Simulation summary

Formula	Case	Functional	Remark	Result
clean C54-TiSi2(001) slab	F atom (bonded to Si, and to Ti of the surface; one of 2 alike) of intact adsorbed SiF4, θ = 0.64 nm⁻²	r²SCAN on r²SCAN+rVV10 geometries	the thin slab distorts; the surface is metastable, as it has a lower form; a bond of the surface opens	initial-state Bader charge of F (no core hole) -0.83 e; F Bader charge (core-hole state, incl. hole charge) -0.08 e; Bader electrons gained by the adsorbate upon core-hole creation (overestimates the charge transfer) 0.61
α-Al2O3 (0001) (hydroxylated, bridging OH: 15.3 nm⁻²)	F atom (in F4Mo; bonded to Mo; accepting an H bond from O; one of 4 alike) of the adsorbed product of the step O-H* + O-MoF5* → (O)2MoF4* + HF (earlier: MoF6 binds at O-H and loses F as HF), θ = 0.73 nm⁻²	r²SCAN on r²SCAN+rVV10 geometries	the product may have lower forms	initial-state Bader charge of F (no core hole) -0.65 e; F Bader charge (core-hole state, incl. hole charge) 0.01 e; Bader electrons gained by the adsorbate upon core-hole creation (overestimates the charge transfer) 0.36; spread of the F 1s initial-state shifts across like atoms (highest minus lowest) 0.41 eV